AlRh2Zn in Fm-3m | r²SCAN | phonon-limited resistivity at 300 K along the best direction in r2SCAN: 3.16 μΩ cm | ratio of the highest to the lowest resistivity by direction in r2SCAN: 1 | phonon-limited resistivity at 77 K by Ziman's formula in r2SCAN: 0.43 μΩ cm | rise of the phonon-limited resistivity with temperature at 300 K in r2SCAN: 0.37 % per K | Drude lifetime of the electrons at 300 K in r2SCAN: 40.3 fs | plasma energy in r2SCAN: 6.20 eV
BBaBrH4 in R3m | r2SCAN, for one domain at 0 K | size of the longitudinal piezoelectric coefficient d along c: 20.0 pC/N
F6Pb2Sn in P21/m | r2SCAN+rVV10 | net magnetic moment: 0.0 μB/atom
Cl6KV in C2/c | r2SCAN+rVV10 | volume: 24 Å³/atom
CsCl-type TmCd in Pm-3m | r²SCAN | formation energy: -0.4 eV/atom
Ni2BeSi2 in P-3m1 | PBEsol, from the Fermi surface | mean plasma frequency: 5.26 eV
GaO2Tl in R32 | G0W0 with spin-orbit coupling | calculated band gap: 3.9 eV
Li2MgSi in P63mc | DFT-LDA | lowest optical vibration at Γ: 119 cm⁻¹ | highest vibration at Γ, without the longitudinal shift: 449 cm⁻¹ | root-mean-square frequency of the vibrations: 291 cm⁻¹
NaCoZnH6 in P3m1 | r²SCAN | density: 2.43 g/cm³ | cohesive energy: 2.48 eV/atom
disodium metasilicate in Cc | r²SCAN | electronic permittivity: 2.40
Bi2CsHg2 in I4/mmm | r²SCAN | density: 8.76 g/cm³ | energy above competing phases: 38 meV/atom | cohesive energy: 1.46 eV/atom | states at Fermi level: 0.39 per eV per atom
AcSn2Tc4 in Cmmm | r²SCAN | formation energy: -0.2 eV/atom